Simulation summary

compound	system	functional	remark	carbon 1s ionisation energy referred to the adsorbate-free surface's vacuum level after calibration against a single measured line [eV]
hydrogen-passivated Si(100)-2×1 surface with a single H on every dimer atom	C atom (in C3H8N; bonded to 3 H and N) of the adsorbed product of the step Si-H* + Hf(NEtMe)4 → Si-NEtMe* + HfH(NEtMe)3, coverage 0.85 × 10¹⁴ cm⁻²	r2SCAN ΔSCF on r2SCAN+rVV10 geometries	the product may have lower forms	290.22